Computed values

Crystal; Case; Method; Remark; Result
wurtzite gallium nitride; Mo interstitial, net spin 3 μB at charge +3 and 2 μB at charge +2; HSE06 hybrid DFT; -; "configuration-coordinate difference ΔQ between the q = +3 and q = +2 equilibrium geometries 2.32 amu^½ Å; largest shift in atomic position between the relaxed +3 and +2 charge states 0.22 angstrom"
gas-phase dissociation CH3C≡CH⁺ → C2H + CH3⁺; parent molecule: propyne; ωB97M-V//ωB97X-D3(BJ); not checked against measurements; ΔE_diss(0 K) 5.27 eV
Al,Ti-codoped t-HfO2 (P42/nmc) with 6.25% Al and 3.12% Ti on the cation sublattice and 1.56% of O sites vacant for charge compensation; stress-free, one quasi-random Hf29Al2TiO63 cell; GGA-PBEsol; "the same calculation in r2SCAN+rVV10 missed its lab check; the tetragonal cell is distorted, and is tetragonal only on average"; "mean static k value at fixed strain 28.4; ε_min^S (static, smallest principal value) 20.6; middle eigenvalue of the static dielectric tensor at fixed strain 31.4; maximum principal static dielectric constant, strain-clamped 33.2"
amorphous-phase InGaZnO4; "In atom (bonded to 6 O; to 5 O without the defect; 2.88 Å from the defect) at interstitial H (charge -1; as a hydroxyl; nearest metals Zn at 2.4 Å, Zn at 2.6 Å, In at 2.8 Å, In at 2.8 Å and In at 2.9 Å)"; HSE06 on r2SCAN geometries; "such values missed their lab check, which had only other elements; a learned potential made the glass; it may ionize in a larger cell; metals trap two of the electrons, and in HSE06 such forms are almost never as stable as charge +1; the sign means little, as η is near 1"; quadrupole coupling constant C_Q of ¹¹⁵In -273 MHz
gas-phase protolysis Rh(acac)(cod) + HCOOH → Rh(HCOO)(cod) + Hacac; Hacac: acetylacetone (enol), acac: acetylacetonate, cod: 1,5-cyclooctadiene; ωB97M-V//ωB97X-D3(BJ); -; "Eckart tunneling coefficient of the highest-lying transition state at 100 °C 1; Eckart tunneling coefficient of the highest-lying transition state at 200 °C 1; Eckart tunneling coefficient of the highest-lying transition state at 300 °C 1; Eckart tunneling coefficient of the highest-lying transition state at 400 °C 1"
Ru(0001)-(2×2) with 0.25 ML of O in hcp sites; O atom (bonded to N) of intact adsorbed N2O, coverage 0.99 per nm²; RPBE ΔSCF on r2SCAN+rVV10 geometries; at best metastable, as a reacted form is lower; O 1s core-electron binding energy (CEBE) from E_F on a scale anchored to one measured line 533.36 eV
wurtzite Al0.67Sc0.33N with In on 2.08% of the cation sites; stress-free, one quasi-random Al31Sc16InN48 cell; DFT-LDA; the same calculation in r2SCAN+rVV10 missed its lab check; "high-frequency dielectric constant perpendicular to the c axis 5.40; optical dielectric constant along the c-axis 5.71"
the aqueous oxidation of the Si-Si bond of Si(SiH3)(OH)2-SiH3 (a cluster model of silicon) by H2SO5; 3 further explicit waters, etchant at 1 mol/L, its parts already together, one-step oxidation; ωB97M-V/SMD//B3LYP-D4; "this method missed its lab check; B3LYP-D4 and ωB97M-V disagree, so the saddle may be misplaced"; "maximum Gibbs energy rise from the reactants or any minimum to a later transition state at 25 °C 125.7 kJ mol⁻¹; log₁₀(k_TST/s⁻¹) per bond (25 °C, [preassociated etchant] = 1 M) -9.2"